Calculated properties

Q: What does AM05 give for Ti₃Mo₂Si₂C₇ (R3m, no. 160) ((0001) biaxial strain, ε = -0.75%)?
A: The computed band gap is 0.00 eV.

Q: What does DFT (r2SCAN) give for BaLaS2F (P4/nmm)?
A: The volume is 26.2 Å3/atom.

Q: What does hybrid DFT (HSE06) give for WMo₂ (Cmmm, no. 65)?
A: The density of states within about 0.2 eV of the Fermi energy is 0.400 states/eV per atom.

Task: estimate the r²SCAN+D3(BJ) result for HfW₃S₆Te₂ (P3m1, no. 156).
Answer: density of states within about 0.4 eV of the Fermi energy 0.158 states/eV per atom

Q: What does MACE-MPA-0 (machine-learned potential) give for SiGe₃ (R3m, no. 160) (remark: without LO-TO splitting)?
A: The highest Γ-point phonon frequency is 335 cm-1.

Q: What does DFT (PBEsol) give for YPt₂Al₃ (P6/mmm, no. 191)?
A: The elastic stiffness constant C33 is 315.5 GPa, the elastic stiffness constant C44 is 77.09 GPa, the polarization-averaged intraband plasma energy is 5.182 eV, the ab-plane unscreened plasma frequency is 4.878 eV, the c-axis unscreened plasma energy is 5.742 eV and the direction-averaged ρλ is 13.27 10⁻¹⁶ Ω m².

Q: What does optB88-vdW give for Rb2PdAsP (P21/m) (remark: doubtful: it includes the strain energy of another functional's geometry)?
A: The enthalpy of mixing ΔH_mix from the Cmcm end members Rb₂PdP₂ and Rb₂PdAs₂ is 6.958 meV/atom.

Q: What does DFT (PBEsol) give for Y₂PtPd (Fm3̄m, no. 225)?
A: The compression modulus is 112 GPa.

Task: estimate the DFT (r2SCAN) result for ZrWN₂ (P6̄m2, no. 187).
Answer: density of states within about 0.2 eV of the Fermi energy 0.379 states/eV per atom and average Fermi velocity 5.942 10⁵ m/s

Q: What does vdW-DF-cx give for TaRuIrAl (Pmmm, no. 47)?
A: The lowest zone-centre optic mode frequency (negative when imaginary) is 83.66 cm-1.

Task: estimate the hybrid DFT (HSE06) result for InGa₃P₄ (R3m, no. 160).
Answer: computed smallest direct gap 1.908 eV

Q: What does hybrid DFT (HSE06) give for Zr₈MgAl (P4/m, no. 83)?
A: The enthalpy of formation is -0.06 eV atom⁻¹.

Task: estimate the DFT (r2SCAN) result for HfZrGe₂O₈ (Cm, no. 8).
Answer: volume 12.2 Å3/atom

Task: estimate the MS2 result for rock-salt ZrC (Fm3̄m, no. 225) ((110) biaxial strain, ε = +1.5%).
Answer: computed band gap 0.00 eV

Task: estimate the PET-MAD-S 1.6 (machine-learned potential) result for Nb₂MoAl (Ama2, no. 40) (remark: doubtful: the cell is unstable against strain in DFT).
Answer: compression modulus 159 GPa

Task: estimate the DFT (r2SCAN) result for BaLaO (P4/nmm).
Answer: lowest zone-centre optic mode frequency (negative when imaginary) 18.81 cm-1